Calculated properties

BaZn2Al2Ga3 (space group Cm, no. 8)
functional: r2SCAN
mean distance from Al to its 2 nearest neighbours: 2.575 Å
mean distance from Ga to its 2 nearest neighbours: 2.615 Å